DFT results

[vdW-DF2] BaSn6 (space group Cmcm) (remark: doubtful: it includes the strain energy of another functional's geometry): heat of formation = -0.13 eV/atom